Calculated properties

Task: estimate the r²SCAN result for an O atom (bonded to 2 Ga and 1 Zn; 3.00 Å from the defect) at an O vacancy (charge +2; the missing O was bonded to 1 In, 1 Ga and 1 Zn; nearest metals Zn at 1.7 Å, In at 2.3 Å, Ga at 2.3 Å, Ga at 3.3 Å and Zn at 3.5 Å) in amorphous InGaZnO4 of low density (4.75 g/cm³) (remark: such values missed their lab check; a learned potential made the glass).
Answer: quadrupole coupling C_Q of ¹⁷O 3.91 MHz and field-gradient asymmetry η 0.40